First-principles data

r2SCAN gives Co3Si5 (I4/m) a mass density of 5.54 g/cm3, an energy above the convex hull of competing phases of 21 meV per atom, an E_coh of 5.09 eV atom⁻¹ and a DOS at the Fermi level of 0.23 per eV per atom.
r2SCAN+rVV10 gives Cu4SnO4 (copper tin oxide) (No. 1) a mass density of 6.46 g/cm3, an energy above the convex hull of competing phases of 98 meV per atom, an E_coh of 4.40 eV atom⁻¹ and a DOS at the Fermi level of 0.05 per eV per atom.
r2SCAN gives Cu5InO4 (copper indium oxide) (No. 2) an enthalpy of formation of -0.76 eV atom⁻¹.
r2SCAN predicts that intermetallic HfVZn2 (No. 160) (remark: the magnetic order is undecided) has a maximum local magnetic moment of 2.51 μ_B, a saturation magnetization of 0.11 T and an absolute spin polarisation at the Fermi level of 3 %.
r2SCAN gives intermetallic Ti2VZn (No. 131) a mass density of 5.72 g/cm3, an energy above the convex hull of competing phases of 38 meV per atom, an E_coh of 3.98 eV atom⁻¹ and a DOS at the Fermi level of 0.87 per eV per atom.
r2SCAN+rVV10 predicts that Mg2HfAs (Pmm2) has a volume of 21.0 Å3/atom.
r2SCAN predicts that TiCr2GeC2 (P63/mmc) has a maximum local magnetic moment of 1.91 μ_B, a saturation magnetization of 0.71 T, an absolute spin polarisation at the Fermi level of 28 % and a lowest energy among non-FM spin configurations, referenced to FM of 5 meV per magnetic atom.
HSE06, with r2SCAN's spin-orbit correction predicts that Cd2BeO3 (Cmc21) has a theoretical absorber band gap in the cell of 2.19 eV.